[HISS] KNaPdS₂ (space group Cmc2₁), (010) surface plane, 5.5 Å film: theoretical band gap = 2.56 eV
[r2SCAN+rVV10] LiCrSe₂ (space group P-3m1), (10-10) surface plane, 9.5 Å film: ionization energy = 5.60 eV